First-principles data

r²SCAN-D4/SMD//B3LYP-D4 with no outer waters gives the aqueous equilibrium [Ga(H2O)6]³⁺ + C6H15NO3 ⇌ [Ga(C6H15NO3)(H2O)5]³⁺ + H2O (ligand, in any protonation state: triethanolamine) (remark: the same calculation in ωB97M-V/SMD missed its lab check; the method's mean absolute error on like measurements is 10.1 log units) a lg K for complex formation at 25 °C of 13.7.

ωB97M-V/SMD//B3LYP-D4 with no outer waters gives the binding of C5H7NO4²⁻ to [Fe(H2O)6]³⁺ in water to give [Fe(C5H8NO4)(OH)(H2O)3]⁺ and 2 H2O (ligand, in any protonation state: L-glutamate) (remark: this method missed its lab check; the method's mean absolute error on like measurements is 9.3 log units) a lg K for complex formation at 25 °C of 33.8 and a standard Gibbs free energy change for the reaction at 25 °C of -193.0 kJ/mol.

r²SCAN-D4/SMD//B3LYP-D4 with no outer waters gives [In(C6H5N3)(H2O)5]^3+ + C6H5N3 <=> [In(C6H5N3)2(H2O)4]^3+ + H2O (aqueous) (ligand, in any protonation state: benzotriazole) (remark: the same calculation in ωB97M-V/SMD missed its lab check; the method's mean absolute error on like measurements is 10.1 log units) a lg K for complex formation at 25 °C of 0.9.

r²SCAN-D4/SMD//B3LYP-D4 with 12 explicit outer waters predicts that the formation of [Pd(C2H3N3)2(H2O)2]²⁺ from [Pd(C2H3N3)(H2O)3]²⁺ and C2H3N3 in aqueous solution with release of H2O (ligand, in any protonation state: 1,2,4-triazole) (remark: the same calculation in ωB97M-V/SMD missed its lab check; the method's mean absolute error on like measurements is 2.9 log units) has a lg K for complex formation at 25 °C of 9.4.

ωB97M-V/C-PCM//B3LYP-D4 with no outer waters gives the formation of [Y(C2H6O7P2)(H2O)7]⁺ and H2O from [Y(H2O)8]³⁺ and C2H6O7P2²⁻ in aqueous solution (ligand, in any protonation state: 1-hydroxyethane-1,1-diphosphonate) (remark: the same calculation in ωB97M-V/SMD missed its lab check) a lg K for complex formation at 25 °C of 28.3.

ωB97M-V/SMD//B3LYP-D4 with 12 explicit outer waters gives [Cr(C2H4NO2)(H2O)4]²⁺ + C2H4NO2⁻ = [Cr(C2H4NO2)2(H2O)2]⁺ + 2 H2O (aqueous) (ligand, in any protonation state: glycinate) (remark: this method missed its lab check; the method's mean absolute error on like measurements is 2.5 log units) a lg K for complex formation at 25 °C of 8.5 and a standard Gibbs free energy change for the reaction at 25 °C of -48.3 kJ/mol.

PBE0-D3(BJ)/SMD//B3LYP-D4 with no outer waters gives the reaction [Ba(H2O)9]²⁺ + Br⁻ ⇌ [BaBr(H2O)7]⁺ + 2 H2O in aqueous solution (remark: the same calculation in ωB97M-V/SMD missed its lab check; the method's mean absolute error on like measurements is 10.0 log units) a lg K for complex formation at 25 °C of 4.8.

LC-ωPBE-D3(BJ)/SMD//B3LYP-D4 with no outer waters gives Pb(H2PO4)(H2O)4+ + H2PO4- = Pb(H2PO4)2(H2O)3 + H2O (aqueous) (ligand, in any protonation state: phosphate) (remark: the same calculation in ωB97M-V/SMD missed its lab check; the method's mean absolute error on like measurements is 10.4 log units) a lg K for complex formation at 25 °C of 7.6.

ωB97M-V/C-PCM//B3LYP-D4 with no outer waters gives the aqueous equilibrium [Zn(C2H4NO2)2(H2O)2] + C2H4NO2⁻ ⇌ [Zn(C2H4NO2)3]⁻ + 2 H2O (ligand, in any protonation state: glycinate) (remark: the same calculation in ωB97M-V/SMD missed its lab check) a lg K for complex formation at 25 °C of 10.1.

ωB97M-V/SMD//B3LYP-D4 with no outer waters predicts that the ligand exchange [Ba(H2O)9]²⁺ + C6H4O2²⁻ ⇄ [Ba(C6H4O2)(H2O)6]⁰ + 3 H2O in aqueous medium (ligand, in any protonation state: catecholate) (remark: this method missed its lab check; the method's mean absolute error on like measurements is 9.3 log units) has a lg K for complex formation at 25 °C of 11.9 and a standard Gibbs free energy change for the reaction at 25 °C of -67.6 kJ/mol.

ωB97M-V/SMD//B3LYP-D4 with 12 explicit outer waters gives aqueous complex formation ([Co(C2H8N2)2(H2O)2]^2+ + C2H8N2 = [Co(C2H8N2)3]^2+ + 2 H2O) (ligand, in any protonation state: ethylenediamine) (remark: this method missed its lab check; the method's mean absolute error on like measurements is 2.5 log units; a structure keeps a stray imaginary mode) a lg K for complex formation at 25 °C of 4.6 and a standard Gibbs free energy change for the reaction at 25 °C of -26.4 kJ/mol.

ωB97M-V/C-PCM//B3LYP-D4 with no outer waters predicts that the aqueous equilibrium [Au(H2O)2]⁺ + C10H12N2O8⁴⁻ ⇌ [Au(C10H13N2O8)(OH)]³⁻ + H2O (ligand, in any protonation state: ethylenediaminetetraacetate) (remark: the same calculation in ωB97M-V/SMD missed its lab check) has a lg K for complex formation at 25 °C of 28.2.

PBE0-D3(BJ)/SMD//B3LYP-D4 with 12 explicit outer waters predicts that the reaction [Co(C2H8N2)(H2O)4]³⁺ + C2H8N2 ⇌ [Co(C2H8N2)2(H2O)2]³⁺ + 2 H2O in aqueous solution (ligand, in any protonation state: ethylenediamine) (remark: the same calculation in ωB97M-V/SMD missed its lab check; the method's mean absolute error on like measurements is 3.3 log units; a structure keeps a stray imaginary mode) has a lg K for complex formation at 25 °C of 19.9.

PBE0-D3(BJ)/SMD//B3LYP-D4 with no outer waters predicts that [Al(H2O)6]^3+ + C6H15NO3 <=> [Al(C6H15NO3)(H2O)5]^3+ + H2O (aqueous) (ligand, in any protonation state: triethanolamine) (remark: the same calculation in ωB97M-V/SMD missed its lab check; the method's mean absolute error on like measurements is 10.0 log units) has a lg K for complex formation at 25 °C of 14.4.

ωB97M-V/C-PCM//B3LYP-D4 with no outer waters predicts that [La(C2H3O2)(H2O)8]²⁺ + C2H3O2⁻ = [La(C2H3O2)2(H2O)5]⁺ + 3 H2O (aqueous) (ligand, in any protonation state: acetate) (remark: the same calculation in ωB97M-V/SMD missed its lab check) has a lg K for complex formation at 25 °C of 11.8.

PBE0-D3(BJ)/SMD//B3LYP-D4 with 12 explicit outer waters gives the reaction [Cu(C5H7O2)(H2O)4]⁺ + C5H7O2⁻ ⇌ [Cu(C5H7O2)2(H2O)] + 3 H2O in aqueous solution (ligand, in any protonation state: acetylacetonate) (remark: the same calculation in ωB97M-V/SMD missed its lab check; the method's mean absolute error on like measurements is 3.3 log units) a lg K for complex formation at 25 °C of 11.6.